Task: estimate the transition-state theory on r2SCAN+rVV10 (no better than guessing on published processes) result for the initial uptake of tetrakis(ethylmethylamido)hafnium with no inhibitor on bare Cu(111) versus dried amorphous SiO2, with strained, exposed Si and 1.4 free OH per nm² (precursor at 10 Pa) (remark: this method missed its lab check on sticking probabilities; first steps on ideal surfaces, not a film's selectivity; one patch of a glass that a learned potential made; the slab has a lower form; this approach missed its lab check on selectivity; uptake on Cu(111) may be too high; uptake on dried SiO2 may be too high).
Answer: log10 of the uptake rate on Cu(111) over that on dried SiO2 (150 °C) 0.0, log10 of the uptake rate on Cu(111) over that on dried SiO2 (250 °C) 0.0 and log10 of the uptake rate on Cu(111) over that on dried SiO2 (350 °C) 0.0